DFT results

Within PET-OMAD-S (machine-learned potential), a Sb_Bi center in tetragonal intermetallic La3Sn4Bi in #140 (substituted fraction x = 1/4) is found to have a substitution energy E_sub of -0.54 eV.
monoclinic HgZn2S3 (mercury zinc sulfide) in #4 was studied in r2SCAN+D3(BJ), where its volume equals 21.2 Å³ per atom.
CsAcCl4 in Fd-3m was studied in PET-MAD-S 1.6 (machine-learned potential), where its ΔH_f equals -2.57 eV per atom.
The (010) surface plane of orthorhombic SrI2 (strontium iodide) in #61 (slab thickness = 22.7 Å) was studied in TM (remark: doubtful: it includes the strain energy of another functional's geometry), where its surface formation energy equals 0.24 J/m².
cubic Zr3AuN (zirconium gold nitride) in #221 was studied in vdW-DF-C09, where its volume equals 17.2 Å³ per atom.
The (11-20) surface plane of rhombohedral KScS2 (potassium scandium sulfide) in #166 (slab thickness = 3.8 Å) was studied in HISS (remark: doubtful: it includes the strain energy of another functional's geometry), where its surface formation energy equals 0.43 J/m².
Within GAM, the (11-20) surface plane of rhombohedral Y3N2 (yttrium nitride) in #166 (slab thickness = 3.5 Å) (remark: doubtful: it includes the strain energy of another functional's geometry) is found to have a surface formation energy of 0.91 J/m².
Within PET-OMat-S (machine-learned potential), orthorhombic La4NiPdN4 (lanthanum nickel palladium nitride) in #65 is found to have a G_VRH of 45.95 GPa, a Young's modulus (Voigt–Reuss–Hill average) of 120.5 GPa, a largest normal-mode wavenumber at the simulation cell's Brillouin-zone center of 556.1 cm⁻¹, a ΔE_mix vs. I4/mmm La2NiN2 and I4/mmm La2PdN2 of 9.562 meV/atom, a Poisson's ratio (Voigt–Reuss–Hill average) of 0.311 and an isotropic aggregate V_P of 4.779 km s⁻¹.
A Sc_Ta (q = 0) center in monoclinic ScHf2TaC4 (scandium hafnium tantalum carbide) in #10 (32-atom supercell) was studied in r2SCAN, where its mean radial displacement of the defect's first coordination shell (positive outward) equals 0.071 Å and its largest displacement magnitude among host-lattice atoms equals 0.081 Å.
An In_Sr center in orthorhombic SrCuO2 (strontium copper oxide) in #63 (substituted fraction x = 1/8) was studied in optB88-vdW (remark: doubtful: it includes the strain energy of another functional's geometry), where its substitution energy E_sub equals 4.36 eV.
A neutral O vacancy (site 3 of 8) in Na2Te3Mo3O16 in C2 (24-atom cell, from the pure elements) was studied in HSE06, where its E_f equals 2.44 eV.
A Co_Cu center in tetragonal intermetallic LaCuZnGa2 in #119 (substituted fraction x = 1/5) was studied in HSE06, where its substitution energy E_sub equals -0.09 eV.